DFT results

compound, case, method, shortest bond length from Ta to the ligand's phosphoryl O [Å], longest bond length from Ta to the ligand's phosphoryl O [Å], shortest bond length from Ta to hydroxide [Å], longest bond length from Ta to hydroxide [Å]
[Ta(HPO4)(H2PO4)(OH)3]⁻(aq), "distorted octahedral, singlet, ligand bound by 3 phosphoryl O, protonated at phosphoryl O ×3; ligand, in any protonation state: phosphate", B3LYP-D4/C-PCM with no outer waters, 2.096, 2.144, 1.870, 1.929